Simulation summary

* gas-phase reaction e + LaOCl → LaO + Cl⁺ + 2e: r2SCAN-D4//ωB97X-D3(BJ) (remark: not checked against measurements) thermochemical threshold at 0 K 18.01 eV